trigonal Ta₂C (101̄0) (P3̄1m), 12.4 Å thick film / GGA-PBEsol / density of states within about 0.2 eV of the Fermi level 0.546 states/eV per atom
tetragonal NbNi (P4/mmm) / GGA-PBEsol / density of states within about 0.2 eV of the Fermi level 0.900 states/eV per atom / mean Fermi velocity 4.505 10⁵ m/s
hexagonal PtTe₂ (P6₃mc), 2D sheet, N = 4 layers / SG4 / density of states within about 0.2 eV of the Fermi level 0.331 states/eV per atom
9R Cu / HSEsol / density of states within about 0.2 eV of the Fermi level 0.235 states/eV per atom / mean Fermi velocity 13.13 10⁵ m/s
hexagonal NiSe (0001) (P6₃/m), 7.5 Å thick film / GGA-PBEsol / density of states within about 0.2 eV of the Fermi level 0.805 states/eV per atom
rhombohedral LiSnS₂ (101̄0) (R3̄m), 5.4 Å thick film / r²SCAN+D3(BJ)-ATM / density of states within about 0.2 eV of the Fermi level 0.103 states/eV per atom
monoclinic Pd₈AgGa₂ (110) (C2/m), 7.6 Å thick film / GGA-PBEsol / density of states within about 0.2 eV of the Fermi level 0.537 states/eV per atom
CoPtZn2 (Fm-3m) / HSE03 / density of states within about 0.2 eV of the Fermi level 0.308 states/eV per atom / mean Fermi velocity 7.167 10⁵ m/s